Calculated properties

* α′-Ag3In (Pm-3m), -0.5% uniaxial strain along [111]: WC (remark: doubtful: the k-mesh, or the interpolation on it, may be too coarse) lowest zone-centre optic mode frequency (negative when imaginary) 101.7 1/cm
* Al6As2P3Sb (Cm): DFT (PBEsol) lowest zone-centre optic mode frequency (negative when imaginary) 54.85 1/cm
* BaPtZn3 (I4mm): hybrid DFT (HSE06) calculated electronic band gap 0.0 eV
* La2Se3 (lanthanum(III) selenide) (R-3c): hybrid DFT (HSE06) calculated direct band gap 3.208 eV; vs expt.: La2Se3 (I-43d): band gap 2.3 eV
* HgRb4Sb2 (R-3m): PET-OMAD-S+D3(BJ) (machine-learned potential) volume 44 Å³/atom
* AlAuZr (P-6m2): DFT (PBEsol) compression modulus 138 GPa
* CrNi (P4/mmm): MS2 formation energy per atom 0.2 eV/atom
* HgPb3Te4 (Pm): DFT (LDA) conduction-band effective mass 0.25 mₑ